Computed values

atomic S adsorbed on α-cristobalite SiO2(101) with 4.9 single silanols per nm², adsorbate density 0.61 nm^-2; r2SCAN+rVV10 (remark: at best metastable, as a reacted form is lower in r2SCAN+rVV10; a bond of the surface opens); distortion energy of the surface on adsorption: 4.96 eV; interaction energy between the distorted adsorbate and distorted surface: -5.77 eV; non-local van der Waals contribution to the adsorption energy: -0.17 eV; zero-point vibrational energy difference upon adsorption: 0.06 eV; top harmonic vibrational wavenumber of the adsorbate: 620 cm^-1
RuO4 adsorbed on Si(100)-(2×1) with one OH and one H per dimer, all OH on the same side of the row, molecular adsorbate, areal density 0.85 nm⁻²; r2SCAN+rVV10 (remark: the gap nearly closes, so it's sensitive to the cell and method; at best metastable, as a reacted form is lower in r2SCAN+rVV10; a bond of the surface opens); distortion energy of the surface on adsorption: 2.17 eV; deformation energy of the adsorbate: 3.16 eV; interaction energy between the distorted adsorbate and distorted surface: -8.15 eV; non-local van der Waals contribution to the adsorption energy: -0.25 eV; zero-point vibrational energy difference upon adsorption: 0.03 eV; top harmonic vibrational wavenumber of the adsorbate: 979 cm^-1
Cr(CO)6 adsorbed on fluorinated monoclinic HfO2(-111), with 18.3 F per nm², coverage 0.76 per nm², intact; r2SCAN+rVV10 (remark: the surface is metastable, as it has a lower form; a bond of the surface opens); distortion energy of the surface on adsorption: 0.32 eV; deformation energy of the adsorbate: 0.07 eV; interaction energy between the distorted adsorbate and distorted surface: -1.07 eV; non-local van der Waals contribution to the adsorption energy: -0.45 eV
In(NMe2)3 adsorbed on hydroxylated α-Al2O3(0001), with 15.3 bridging OH per nm², coverage 0.73 per nm², intact; r2SCAN+rVV10; distortion energy of the surface on adsorption: 0.68 eV; deformation energy of the adsorbate: 0.73 eV; interaction energy between the distorted adsorbate and distorted surface: -3.73 eV; non-local van der Waals contribution to the adsorption energy: -0.80 eV